Computed values

The recoil ejection of H from the surface of H/Si(111) with one H atop every surface Si atom (4.932 eV recoil of the topmost H atom (1 H-Si bond to the surface) at 50° to the outward normal, random open azimuth, 1.15 nm² supercell, 0 K, one trajectory) was studied in r2SCAN molecular dynamics, where its kinetic energy of the hydrogen atom's motion normal to the surface at 3.13 fs into the trajectory equals 0.93 eV, its kinetic energy of the hydrogen atom's motion normal to the surface at 8.26 fs into the trajectory equals 0.25 eV, its kinetic energy of the hydrogen atom's motion normal to the surface at 16.69 fs into the trajectory equals 0.17 eV, its kinetic energy of the hydrogen atom's motion normal to the surface at 27.03 fs into the trajectory equals 0.10 eV, its kinetic energy of the hydrogen atom's motion normal to the surface at 38.65 fs into the trajectory equals 0.09 eV and its kinetic energy of the hydrogen atom's motion normal to the surface at 50.87 fs into the trajectory equals 0.08 eV.